Computed values

r2SCAN run on Mg4Se3S (Pm-3m) finished: ΔHf = -1.50 eV per atom
r2SCAN run on Sr6AlRu2O12 (C2/m) finished: rms atomic displacement of strontium per Cartesian direction at 298 K = 0.077 Å, rms atomic displacement of aluminum per Cartesian direction at 298 K = 0.063 Å, rms atomic displacement of ruthenium per Cartesian direction at 298 K = 0.053 Å, rms atomic displacement of oxygen per Cartesian direction at 298 K = 0.087 Å
r²SCAN+rVV10 run on rubidium scandium chloride (Rb3Sc2Cl9) (R-3c, #167), calculated at 300 K finished: size of cubic forces relative to harmonic forces in per cent for classical thermal motion = 22, four-phonon scattering as a percentage of all scattering of heat-carrying phonons = 21, percentage contribution of tunneling to thermal conductivity = 39
r²SCAN with spin–orbit coupling run on ZnGaAsS (R3m, #160) finished: intrinsic Seebeck coefficient at 900 K = -389 uV/K
r²SCAN+rVV10 run on palladium gold fluoride (PdAuF6) (P2_1/c, #14) finished: ΔHf = -1.27 eV per atom
r²SCAN with spin–orbit coupling run on Cu2CdGeSe4 (copper cadmium germanium selenide) (Pc, #7), conduction electrons (remark: The undoped crystal's own electrons and holes change the coefficient by 10 μV/K or more up to 10¹⁸ per cm³ at 600 K and up to 10¹⁹ at 900 K, and the second set's often at heavier doping and lower temperature too. Those values hang on the gap, and on giving electrons and holes the same relaxation time. r2SCAN usually makes a gap too narrow. HSE06 gives these bands a gap of 0.85 eV) finished: 300 K Seebeck coefficient when doped to 1e+18 carriers per cubic centimeter = -139 uV/K, 300 K Seebeck coefficient when doped to 1e+19 carriers per cubic centimeter = -53 uV/K
r²SCAN+rVV10 run on ZrNI (zirconium nitride iodide) (R-3m, #166) finished: rms atomic displacement of zirconium per Cartesian direction at 298 K = 0.069 Å, rms atomic displacement of nitrogen per Cartesian direction at 298 K = 0.077 Å, rms atomic displacement of iodine per Cartesian direction at 298 K = 0.087 Å
r2SCAN run on rubidium neodymium copper sulfide (RbNd2CuS4) (Cmcm, #63) finished: ε_inf = 5.89, phonon contribution to the static permittivity = 8.25, RI = 2.43, birefringence magnitude = 0.248, sub-bandgap reflectance = 0.173, αe = 30.0 Å³ per formula unit
r²SCAN+rVV10 run on Bi2Se2S (Pnma, #62) (remark: without LO-TO splitting) finished: highest phonon wavenumber at q = 0 (without LO–TO splitting) = 257 cm-1
r²SCAN with spin–orbit coupling run on lutetium gold germanide (LuAuGe) (P6_3mc, #186), p-type conduction (remark: The undoped crystal's own electrons and holes change the coefficient by 10 μV/K or more up to 10²⁰ per cm³ at 300 K, up to 10²⁰ at 600 K and up to 10²⁰ at 900 K, and the second set's often at heavier doping and lower temperature too. Those values, of which some even have their sign reversed, hang on the overlap, and on giving electrons and holes the same relaxation time. r2SCAN can close a real gap) finished: 300 K Seebeck coefficient when doped to 1e+18 carriers per cubic centimeter = -45 uV/K, 300 K Seebeck coefficient when doped to 1e+19 carriers per cubic centimeter = -44 uV/K, 300 K Seebeck coefficient when doped to 1e+20 carriers per cubic centimeter = -27 uV/K, 300 K Seebeck coefficient when doped to 1e+21 carriers per cubic centimeter = 17 uV/K
r²SCAN+rVV10 run on ZnS2O6F2 (P-3, #147) finished: mean on-site force constant Φii of Zn = 142 N/m, mean on-site force constant Φii of S = 1311 N/m, mean on-site force constant Φii of O = 411 N/m, mean on-site force constant Φii of F = 227 N/m
r2SCAN run on SrScAsH2 (Cmcm, #63) (remark: without LO-TO splitting) finished: highest phonon wavenumber at q = 0 (without LO–TO splitting) = 1221 cm-1